Simulation summary

We ran PBEsol on Cu_6 cluster on the clean distorted cubic TaN(100) surface (most stable isomer lying flat on the surface) (remark: a soft, vacancy-free slab, unlike the real crystal; the flat form isn't level) and found that its smallest Cu-Cu separation within the cluster is 2.36 Å, its shortest bond length to surface N is 1.98 Å, its sum of the Bader charges of the cluster atoms is -0.52 e, its Σm_Hirshfeld over the cluster atoms (spin only) is 0.0 μB and its adhesion energy relative to the free cluster frozen in its supported geometry (positive = bound) is 6.89 eV.
When a 4-atom Cu cluster on Si(111), with one H on each top Si atom (lowest flat-lying form) is calculated with r²SCAN+rVV10, the smallest Cu-Cu separation within the cluster is 2.24 Å, the shortest bond length to surface H is 1.60 Å, the sum of the Bader charges of the cluster atoms is -0.01 e, the Σm_Hirshfeld over the cluster atoms (spin only) is 0.0 μB and the adhesion energy relative to the free cluster frozen in its supported geometry (positive = bound) is 3.51 eV.
When Cu_4/Si$_{0.5}$Ge$_{0.5}$(100)-(2×1) with each surface dimer atom capped by one H (most stable isomer lying flat on the surface) is calculated with r²SCAN+rVV10 (remark: the flat form isn't level), the smallest Cu-Cu separation within the cluster is 2.30 Å, the shortest bond length to surface H is 1.65 Å, the sum of the Bader charges of the cluster atoms is -0.13 e, the Σm_Hirshfeld over the cluster atoms (spin only) is 0.0 μB and the adhesion energy relative to the free cluster frozen in its supported geometry (positive = bound) is 4.72 eV.
When a 2-atom Cu cluster on chlorinated monoclinic HfO2(-111), with 2.3 terminal Cl and 6.9 bridging Cl per nm² (lowest-energy motif found, surface reactions not excluded) is calculated with r²SCAN+rVV10 (remark: it reacts with the surface, and a lower structure may well be missing), the smallest Cu-Cu separation within the cluster is 2.30 Å, the shortest bond length to surface Cl is 2.32 Å, the sum of the Bader charges of the cluster atoms is 0.34 e, the Σm_Hirshfeld over the cluster atoms (spin only) is 0.0 μB and the adhesion energy relative to the free cluster frozen in its supported geometry (positive = bound) is 2.03 eV.
When a cluster of 2 copper atoms on the (101) face of α-cristobalite SiO$_2$ bearing 4.9 silicon-bound CH$_3$ groups per square nanometer (most stable isomer lying flat on the surface) is calculated with r²SCAN+rVV10, the smallest Cu-Cu separation within the cluster is 2.19 Å, the shortest bond length to surface H is 1.88 Å, the sum of the Bader charges of the cluster atoms is 0.04 e, the Σm_Hirshfeld over the cluster atoms (spin only) is 0.0 μB and the adhesion energy relative to the free cluster frozen in its supported geometry (positive = bound) is 0.75 eV.
We ran PBEsol on Cu ad-cluster of 5 atoms on Rh(111) (most stable isomer lying flat on the surface) and found that its smallest Cu-Cu separation within the cluster is 2.48 Å, its shortest bond length to surface Rh is 2.47 Å, its sum of the Bader charges of the cluster atoms is 0.49 e, its Σm_Hirshfeld over the cluster atoms (spin only) is 0.0 μB and its adhesion energy relative to the free cluster frozen in its supported geometry (positive = bound) is 9.89 eV.
We ran r²SCAN+rVV10 on a 2-atom Cu cluster on TiN(111), with a full layer of NH in the places of the next N (lowest flat-lying form) (remark: an idealized termination) and found that its smallest Cu-Cu separation within the cluster is 2.55 Å, its shortest bond length to surface N is 1.90 Å, its sum of the Bader charges of the cluster atoms is 1.04 e, its Σm_Hirshfeld over the cluster atoms (spin only) is 0.0 μB and its adhesion energy relative to the free cluster frozen in its supported geometry (positive = bound) is 2.40 eV.
We ran r²SCAN+rVV10 on the α-MoO$_3$(010)-supported Cu_4 cluster (bare support) (most favorable stacked or standing-up configuration) (remark: may include a change of the surface itself) and found that its smallest Cu-Cu separation within the cluster is 2.32 Å, its shortest bond length to surface O is 1.81 Å, its sum of the Bader charges of the cluster atoms is 1.69 e, its Σm_Hirshfeld over the cluster atoms (spin only) is 0.0 μB and its adhesion energy relative to the free cluster frozen in its supported geometry (positive = bound) is 6.54 eV.
We ran r²SCAN+rVV10 on a 4-atom Cu cluster on monolayer MoTe2 (lowest heaped or upright form) and found that its smallest Cu-Cu separation within the cluster is 2.28 Å, its shortest bond length to surface Te is 2.54 Å, its sum of the Bader charges of the cluster atoms is 0.17 e, its Σm_Hirshfeld over the cluster atoms (spin only) is 0.0 μB and its adhesion energy relative to the free cluster frozen in its supported geometry (positive = bound) is 2.96 eV.
When an adsorbed Cu4 cluster on fully H-capped 4H-SiC(0001) (one Si–H bond per top-layer Si) (most favorable stacked or standing-up configuration) is calculated with r²SCAN+rVV10 (remark: the heaped form may be barely stable, or a saddle), the smallest Cu-Cu separation within the cluster is 2.26 Å, the shortest bond length to surface H is 1.57 Å, the sum of the Bader charges of the cluster atoms is 0.05 e, the Σm_Hirshfeld over the cluster atoms (spin only) is 0.0 μB and the adhesion energy relative to the free cluster frozen in its supported geometry (positive = bound) is 1.40 eV.
When a 5-atom Cu cluster on bare wurtzite ZnO(10-10) (lowest flat-lying form) is calculated with r²SCAN+rVV10, the smallest Cu-Cu separation within the cluster is 2.33 Å, the shortest bond length to surface O is 1.91 Å, the sum of the Bader charges of the cluster atoms is 0.66 e, the Σm_Hirshfeld over the cluster atoms (spin only) is 0.4 μB and the adhesion energy relative to the free cluster frozen in its supported geometry (positive = bound) is 6.06 eV.
We ran r²SCAN+rVV10 on a 5-atom Cu cluster on Ag(111) (lowest flat-lying form) and found that its smallest Cu-Cu separation within the cluster is 2.43 Å, its shortest bond length to surface Ag is 2.52 Å, its sum of the Bader charges of the cluster atoms is 0.16 e, its Σm_Hirshfeld over the cluster atoms (spin only) is 0.0 μB and its adhesion energy relative to the free cluster frozen in its supported geometry (positive = bound) is 7.08 eV.